Mn₂FeGe in F-43m, cubic by r2SCAN -> lowest bulk plasmon energy 18.12 eV
cobalt digermanide in Cmce, orthorhombic by r2SCAN -> lowest bulk plasmon energy 19.26 eV, bandwidth of hyperbolic dispersion 0.00 eV
Pd₃Tl₂S₂ in R-3m, rhombohedral by r2SCAN -> lowest bulk plasmon energy 17.22 eV
stumpflite (PtSb) by r2SCAN -> lowest bulk plasmon energy 15.79 eV, bandwidth of hyperbolic dispersion 0.00 eV
GdPd₂Si₂ in I4/mmm, tetragonal by r2SCAN -> lowest bulk plasmon energy 15.16 eV
gold in Fm-3m, cubic by r2SCAN -> lowest bulk plasmon energy 22.71 eV
Y₃Mg₃RhIr₂ in P-62m, hexagonal by r2SCAN -> lowest bulk plasmon energy 12.05 eV, bandwidth of hyperbolic dispersion 0.00 eV
Ni₆Si₂B in P-62m, hexagonal by r2SCAN -> lowest bulk plasmon energy 16.76 eV, bandwidth of hyperbolic dispersion 0.00 eV
Y₂Ir₃Al in R-3m, rhombohedral by r2SCAN -> lowest bulk plasmon energy 14.29 eV, bandwidth of hyperbolic dispersion 0.00 eV
ordered Fe₃Ge₀.₅Si₀.₅ in P4/mmm, tetragonal by r2SCAN -> lowest bulk plasmon energy 20.10 eV, bandwidth of hyperbolic dispersion 0.00 eV
Hf₈C₃N₂ in C2/m, monoclinic by r2SCAN -> lowest bulk plasmon energy 18.88 eV, bandwidth of hyperbolic dispersion 0.00 eV
LaPtCu in P63/mmc by r2SCAN -> lowest bulk plasmon energy 7.20 eV
MgCo₆Ge₆ in P6/mmm, hexagonal by r2SCAN -> lowest bulk plasmon energy 18.88 eV, bandwidth of hyperbolic dispersion 0.64 eV
Mn5SiC in Cmcm by r2SCAN -> lowest bulk plasmon energy 20.10 eV, bandwidth of hyperbolic dispersion 0.00 eV
Ta₆Ni₁₆Si₇ in Fm-3m, cubic by r2SCAN -> lowest bulk plasmon energy 19.79 eV
CaNi₂P₂ in I4/mmm, tetragonal by r2SCAN -> lowest bulk plasmon energy 16.59 eV, bandwidth of hyperbolic dispersion 0.00 eV
Mn₆Ni₁₆Si₇ in Fm-3m, cubic by r2SCAN -> lowest bulk plasmon energy 19.03 eV
Ba₂Pd₂In in C2/c, monoclinic by r2SCAN -> lowest bulk plasmon energy 8.62 eV
HfTa₂N₄ in Cmcm, orthorhombic by r2SCAN -> lowest bulk plasmon energy 16.72 eV, bandwidth of hyperbolic dispersion 0.00 eV
Pt₂Ga₃ in P-3m1, trigonal by r2SCAN -> lowest bulk plasmon energy 14.43 eV, bandwidth of hyperbolic dispersion 0.00 eV
Zr₃Zn₃C in Fd-3m, cubic by r2SCAN -> lowest bulk plasmon energy 16.14 eV
CeAgSb₂ in P4/nmm, tetragonal by r2SCAN+rVV10 -> lowest bulk plasmon energy 13.22 eV
Nb₅In in P4/mmm, tetragonal by r2SCAN -> lowest bulk plasmon energy 14.51 eV, bandwidth of hyperbolic dispersion 0.00 eV
Ta₄C₃N in Pm-3m, cubic by r2SCAN -> lowest bulk plasmon energy 20.94 eV
V₃GaC in Cmcm, orthorhombic by r2SCAN -> lowest bulk plasmon energy 19.14 eV, bandwidth of hyperbolic dispersion 0.00 eV
TbPt₂Si₂ in I4/mmm, tetragonal by r2SCAN -> lowest bulk plasmon energy 15.34 eV
FeCoIrGa in F-43m, cubic by r2SCAN -> lowest bulk plasmon energy 15.39 eV
Mo3Zn2N in P4132 by r2SCAN -> lowest bulk plasmon energy 17.22 eV
HfNi₄P₂ in P4₂/mnm, tetragonal by r2SCAN -> lowest bulk plasmon energy 20.62 eV
Sr₄Ag₃Au in Pmm2, orthorhombic by r2SCAN -> lowest bulk plasmon energy 7.38 eV
CaCu in R-3m by r2SCAN+rVV10 -> lowest bulk plasmon energy 2.89 eV, width of the transparent region above the plasmon frequency 0.00 eV
Zr₂PtAl₃ in R-3m, rhombohedral by r2SCAN -> lowest bulk plasmon energy 16.46 eV, bandwidth of hyperbolic dispersion 0.00 eV